Computed values

harmonic transition-state theory on rev-vdW-DF2 predicts that the dissociation of adsorbed SiH₂I₂ into adsorbed SiH₂I and I on the Si/Ti-terminated Ti₅Si₃(0001) surface (remark: this method missed its lab check on barriers; the program warned about an electronic state; it probably has a faster way to split) has a common logarithm of the rate constant of the back reaction in s⁻¹ per site, at 300 °C and unit coverages of -5.4 and a log10 of the reaction probability per gas-surface collision at 300 °C of 0.0.
harmonic transition-state theory on rev-vdW-DF2 gives *Si₃H₈ + *Br → *SiH₃SiH₂SiH₂ + *HBr on tetragonal WSi₂(112), Si-terminated, with 6.4 Br/nm² preadsorbed (in-plane cell area 1.24 nm²) (remark: this method missed its lab check on clean surfaces' barriers; the surface itself rearranges; the layer rearranges into a lower form than its reference; the layer has a lower arrangement that the search missed; the barrier may be too high, as the path starts above the reactants' lowest state; the layer rearranges into a higher form than its reference, and a lower one may exist) a common logarithm of the rate constant of the back reaction in s⁻¹ per site, at 300 °C and unit coverages of 4.6.
harmonic transition-state theory on optB88-vdW//rev-vdW-DF2 gives the reaction Ru(chd)(CO)3* → Ru(cyclo[CH2CHCHCHCHCH])(CO)3* + H* on Ru(10-11) (chd: 1,3-cyclohexadiene) (remark: the same calculation in rev-vdW-DF2 missed its lab check on barriers; an adsorbate's ring lies on the surface, and has nearly left its metal) a common logarithm of the rate constant of the back reaction in s⁻¹ per site, at 300 °C and unit coverages of 2.8.
harmonic transition-state theory on rev-vdW-DF2 gives the dissociation step O₂(a) → 2 O(a) over Ir(111) with a Cp ligand density of 1.9 nm⁻² (in-plane cell area 1.61 nm²) (remark: this method missed its lab check on clean surfaces' barriers; the layer has a lower arrangement that the search missed) a common logarithm of the rate constant of the back reaction in s⁻¹ per site, at 300 °C and unit coverages of -6.9.
harmonic transition-state theory on r²SCAN+rVV10//rev-vdW-DF2 gives the reaction H2* → 2 H* on Al-terminated Al3Ti(110) precovered with 11.4 Cl per nm² (1.4 nm² cell) (remark: the same calculation in rev-vdW-DF2 missed its lab check on clean surfaces' barriers; the surface itself rearranges; the layer rearranges into a lower form than its reference; an adsorbed state may be short-lived; the layer has a lower arrangement that the search missed; the barrier may be far too high, as the path may not begin at the reactant's lowest pose; may include a further rebuilding of the surface; a lower path may have been missed; DFT didn't follow the whole path) a common logarithm of the rate constant of the back reaction in s⁻¹ per site, at 300 °C and unit coverages of 2.7.
harmonic transition-state theory on rev-vdW-DF2 gives the surface reaction Si₂H₆(ads) → 2 SiH₃(ads) on Mo(321) with N(CH₃)₂ preadsorbed at a coverage of 3.6 nm⁻² (in-plane cell area 1.11 nm²) (remark: this method missed its lab check on clean surfaces' barriers; an adsorbed state may be short-lived; the layer rearranges into a higher form than its reference, and a lower one may exist; getting through the layer probably has a higher barrier; only an estimate, as no saddle converged) a common logarithm of the rate constant of the back reaction in s⁻¹ per site, at 300 °C and unit coverages of -13.9.
harmonic transition-state theory on optB88-vdW//rev-vdW-DF2 gives surface Al(CH₃)₃ splitting into Al(CH₃)₂ and CH₃, all adsorbed, on Al-terminated θ-CuAl₂(001) precovered with 2.2 hfac per nm² (1.83 nm² cell, hfac: hexafluoroacetylacetonate) (remark: the same calculation in rev-vdW-DF2 missed its lab check on clean surfaces' barriers; the layer rearranges into a lower form than its reference; the surface itself rearranges; the layer has a lower arrangement that the search missed; counts from the reactant's rearranged layer; the search may have missed a lower arrangement of the layer) a common logarithm of the rate constant of the back reaction in s⁻¹ per site, at 300 °C and unit coverages of 4.1.
harmonic transition-state theory on optB88-vdW//rev-vdW-DF2 gives the reaction Ru(chd)(CO)3* → Ru(cyclo[CH2CHCHCHCHCH])(CO)3* + H* on Ru/Si-terminated CsCl-type RuSi(110) (chd: 1,3-cyclohexadiene) (remark: the same calculation in rev-vdW-DF2 missed its lab check on barriers; an adsorbate's ring lies on the surface, and has nearly left its metal; the barrier may be too low, as DFT didn't follow the whole path; the barrier may be far too high, as the path may not begin at the reactant's lowest pose) a common logarithm of the rate constant of the back reaction in s⁻¹ per site, at 300 °C and unit coverages of -1.9.
harmonic transition-state theory on optB88-vdW//rev-vdW-DF2 predicts that Si₃H₈* → SiH₃SiH₂SiH₂* + H* over Si-terminated Mo₃Si(110) in the presence of 3.0 CO per nm² (in-plane cell area 1.35 nm²) (remark: the same calculation in rev-vdW-DF2 missed its lab check on clean surfaces' barriers) has a common logarithm of the rate constant of the back reaction in s⁻¹ per site, at 300 °C and unit coverages of 12.7 and a log₁₀ of the reaction probability per gas-surface collision at 300 °C, without blocking by the layer of 0.0.
harmonic transition-state theory on optB88-vdW//rev-vdW-DF2 gives the reaction cyclo[C(CH3)CH(SiI2)CHCHCH]* → cyclo[C(CH3)CH(SiI)CHCHCH]* + I* on Sc/Si-terminated ScSi(010) (axes c < a < b) (remark: the same calculation in rev-vdW-DF2 missed its lab check on barriers; an adsorbate has partly split) a common logarithm of the rate constant of the back reaction in s⁻¹ per site, at 300 °C and unit coverages of 9.1.
harmonic transition-state theory on optB88-vdW//rev-vdW-DF2 gives the reaction Co(acac)3* → Co(acac)2* + acac* on Al/Co-terminated CoAl(110) (acac: acetylacetonate) (remark: the same calculation in rev-vdW-DF2 missed its lab check on barriers; the program warned about an electronic state; DFT didn't follow the whole path) a common logarithm of the rate constant of the back reaction in s⁻¹ per site, at 300 °C and unit coverages of -3.0.
harmonic transition-state theory on RPBE//rev-vdW-DF2 gives TiF₄* + SiI₃* → TiF₃* + SiFI₃* over Si/Ti-terminated C54 TiSi₂(131), with the axes ordered a < b < c (remark: an adsorbate has partly split; close to its periodic image, so may depend on the cell's size; only an estimate, as no saddle converged) a common logarithm of the rate constant of the back reaction in s⁻¹ per site, at 300 °C and unit coverages of -0.9.
harmonic transition-state theory on rev-vdW-DF2 gives Ni(tmeda)Cl₂* + AlI₃* → Ni(tmeda)Cl* + AlClI₃* on the Al-terminated Ni₂Al₃(10-11) surface (tmeda: tetramethylethylenediamine) (remark: this method missed its lab check on barriers; an adsorbate has partly split; further bonds break past the saddle) a common logarithm of the rate constant of the back reaction in s⁻¹ per site, at 300 °C and unit coverages of 9.3.
harmonic transition-state theory on optB88-vdW//rev-vdW-DF2 gives CH₂CN* → CH₂* + CN* on Ni/Si-terminated NiSi(111) (remark: the same calculation in rev-vdW-DF2 missed its lab check on barriers) a common logarithm of the rate constant of the back reaction in s⁻¹ per site, at 300 °C and unit coverages of -1.3.
harmonic transition-state theory on r²SCAN+rVV10//rev-vdW-DF2 predicts that the reaction NiCl2* + H* → NiCl* + HCl* on Ni-terminated δ-Ni2Si(100) (axes b < a < c) precovered with 11.5 H per nm² (in-plane cell area 1.05 nm²) (remark: the same calculation in rev-vdW-DF2 missed its lab check on clean surfaces' barriers; an adsorbed state may be short-lived; the layer rearranges into a higher form than its reference, and a lower one may exist; the path's real top is probably higher; only an estimate, as no saddle converged) has a common logarithm of the rate constant of the back reaction in s⁻¹ per site, at 300 °C and unit coverages of 5.5.
harmonic transition-state theory on RPBE//rev-vdW-DF2 predicts that Cl loss from SiH₂Cl₂* to give SiH₂Cl* and Cl* on the Si-terminated (111) facet of NiSi₂ already carrying 15.6 Ni adatoms per nm² (in-plane cell area 1.15 nm²) has a common logarithm of the rate constant of the back reaction in s⁻¹ per site, at 300 °C and unit coverages of 8.6 and a log10 of the reaction probability per gas-surface collision at 300 °C of -0.8.
harmonic transition-state theory on optB88-vdW//rev-vdW-DF2 gives the reaction Rh(MeCp)(chd)* + O* → Rh(chd)* + cyclo[C(CH3)(O)CHCHCHCH]* on Rh(100) (chd: 1,3-cyclohexadiene) (remark: the same calculation in rev-vdW-DF2 missed its lab check on barriers; the path may rise further; only an estimate, as no saddle converged) a common logarithm of the rate constant of the back reaction in s⁻¹ per site, at 300 °C and unit coverages of -8.3.
harmonic transition-state theory on r²SCAN+rVV10//rev-vdW-DF2 predicts that AlH(CH₃)₂(ad) → Al(CH₃)₂(ad) + H(ad) on Al/Sc-terminated Al₃Sc(111) precovered with 8.6 × 10¹⁴ Cl atoms/cm² (in-plane cell area 1.16 nm²) (remark: the same calculation in rev-vdW-DF2 missed its lab check on clean surfaces' barriers; the layer rearranges into a higher form than its reference, and a lower one may exist; the saddle has no imaginary mode on a rigid slab) has a common logarithm of the rate constant of the back reaction in s⁻¹ per site, at 300 °C and unit coverages of 9.4.
harmonic transition-state theory on RPBE//rev-vdW-DF2 gives the reaction Ni(EtCp)* → Ni(cyclo[C(CHCH3)CHCHCHCH])* + H* on Ni(111) (remark: an adsorbate's ring lies on the surface, and has nearly left its metal) a common logarithm of the rate constant of the back reaction in s⁻¹ per site, at 300 °C and unit coverages of 11.4.
harmonic transition-state theory on rev-vdW-DF2 predicts that the formation of Mo(HI)NI₂* from Mo(NH)I₃* on the Mo/N-terminated (001) surface of β-Mo₂N (remark: this method missed its lab check on barriers; only an estimate, as no saddle converged) has a log10(k_rev/s⁻¹) at 300 °C of 8.7.
harmonic transition-state theory on rev-vdW-DF2 predicts that Si₃H₈* → SiH₃SiH₂SiH₂* + H* over Si-terminated NbSi₂(10-12) in the presence of 7.8 CH₃O per nm² (in-plane cell area 1.53 nm²) (remark: this method missed its lab check on clean surfaces' barriers; the surface itself rearranges; the layer rearranges into a higher form than its reference, and a lower one may exist; the barrier may be too high, as the path starts above the reactants' lowest state) has a common logarithm of the rate constant of the back reaction in s⁻¹ per site, at 300 °C and unit coverages of -0.4.
harmonic transition-state theory on r²SCAN+rVV10//rev-vdW-DF2 gives TaCl* → Ta* + Cl* on Al-terminated Al₃Ta(110) with 17.2 Al/nm² preadsorbed (in-plane cell area 1.4 nm²) (remark: the same calculation in rev-vdW-DF2 missed its lab check on clean surfaces' barriers; the surface itself rearranges; an adsorbed state may be short-lived; a lower path, on which other bonds change too, may exist) a common logarithm of the rate constant of the back reaction in s⁻¹ per site, at 300 °C and unit coverages of 13.1.
harmonic transition-state theory on RPBE//rev-vdW-DF2 predicts that the reaction Ru(acac)2(CO)2* → Ru(CH3C(O)CHC(CH2)O)(acac)(CO)2* + H* on Al/Ru-terminated RuAl(110) (acac: acetylacetonate) has a common logarithm of the rate constant of the back reaction in s⁻¹ per site, at 300 °C and unit coverages of 9.8 and a log10 of the reaction probability per gas-surface collision at 300 °C of -10.7.
harmonic transition-state theory on optB88-vdW//rev-vdW-DF2 predicts that CHC* → CH* + C* on the Si-terminated (210) facet of HfSi in the b < c < a axis setting (remark: the same calculation in rev-vdW-DF2 missed its lab check on barriers; the surface itself rearranges) has a common logarithm of the rate constant of the back reaction in s⁻¹ per site, at 300 °C and unit coverages of 1.5.